Computed values

With ωB97M-V//r²SCAN+rVV10, we obtain for the reaction Sc(OCH3)* + F* + CH3OH(g) → Sc(OCH3)2* + HF(g) at a top Sc atom (originally bonded to 5 F) on ScF3(100) at its fivefold site (lateral cell area of 1.62 nm²) (remark: not checked against measurements) a ligand uptake energy (negative = exothermic) of 0.56 eV. With transition-state theory on r²SCAN+rVV10, we obtain for an isolated Mo adatom on Cu(110) under 3% biaxial compressive strain (remark: not checked against measurements; the adatom is metastable, as it's lower once it enters or rearranges the surface; the adatom is partly embedded, or the surface buckles under it; the prefactor is assumed, and may be tenfold off) a Γex per path for adatom exchange with a surface atom at 25 °C of 6.1e+09 s⁻¹, a Γex per path for adatom exchange with a surface atom at 100 °C of 2.5e+10 s⁻¹, a Γex per path for adatom exchange with a surface atom at 250 °C of 1.3e+11 s⁻¹ and a Γex per path for adatom exchange with a surface atom at 400 °C of 3.3e+11 s⁻¹. With PBE0-D3(BJ) on r²SCAN+rVV10 geometries, we obtain for one N2 molecule in borophosphosilicate glass (BPSG) with 3 B and 2 P atoms per 14 Si atoms (Si28B6P4O75 cell) (remark: not checked against measurements; the glass is a bond-switching model) a median over 5 cells of the minimum solution energy (relative to the free gas, negative if bound) of -0.21 eV. Calculations on the F-transfer step from adsorbed CFO to the Ir(111) surface, CFO* → CO* + F* with optB88-vdW//rev-vdW-DF2 (remark: not checked against measurements) yield a reaction energy at infinite separation of the adsorbed species of -0.73 eV. With GGA-PBEsol, we obtain for the band of the bend of CH bonded to two C and Hf (mixed with the C-C stretch of CH bonded to two C and Hf; the 4th highest in wavenumber of 6 such; 2 modes per cell) at the reacting site after the step Si-H* + HfCp(NMe2)3 → Si-Hf(C5H5)(NMe2)2* + HNMe2 on Si(100)-(2×1):H with one H bonded to each Si of every dimer (lateral cell size 1.2 nm²) (remark: not checked against measurements; the product may have lower forms) a surface-normal component of the infrared intensity per cell of 8.6 km/mol. With transition-state theory on rev-vdW-DF2//r²SCAN+rVV10, we obtain for the reaction O-H* + HfCl4 → O-HfCl3* + HCl at a full inhibitor layer of bis(dimethylamino)dimethylsilane (bound by SiMe2(NMe2)2 + H* → SiC4H12N* + C2H7N; 2.3 per nm²) on hydroxylated m-ZrO2(-111) with 4.5 × 10¹⁴ bridging OH/cm² (cell footprint 1.33 nm², gas pressure set to 10 Pa) (remark: not checked against measurements; a higher saddle may lie on the way; from a constrained structure, not a true saddle; the reference layer relaxed to a lower form; the true top may be higher; with estimated vibrations) an activation energy of the reaction from the adsorbed state, from the local Arrhenius slope at 250 °C of 2.82 eV, a log10 of the surface reaction rate constant relative to the adsorbed state, k in s⁻¹, T = 250 °C of -14.8 and a log10 of the probability of reaction per gas-surface collision at 250 °C of -29.4. Calculations on the gas-phase reaction IrCp(CO)2 → IrCp(CO) + CO with PBE0-D3(BJ) (remark: not checked against measurements; a ground state's spin is unsure) yield a heat of reaction, ΔH, at 298 K of 298.5 kJ/mol and a ΔS_rxn (298 K, 1 bar) of 167 J/(mol K). Calculations on TiBr_ads → Ti_ads + Br_ads on Al3Ti(110), Al-terminated with RPBE//rev-vdW-DF2 (remark: the program warned about an electronic state; the saddle has no imaginary mode on a rigid slab) yield an activation energy (Ea) relative to the adsorbed reactant state of 1.31 eV.